Calculated properties

a shorted capacitor of polar (Pca21) Hf0.5Zr0.5O2 (111) between Ru(0001) electrodes, 6 cation planes thick, ordered alloy, hcp Ru strained to fit the film, abrupt single-domain model, polarization counted from cubic fluorite, polarized from bottom to top, with one added O atom in the top electrode, one per 45 Å², neutral cell
functional: RPBE on r²SCAN+rVV10 geometries
remark: not checked against measurements
formation energy of the added O (relative to O2 at 0 K, uncorrected): 0.57 eV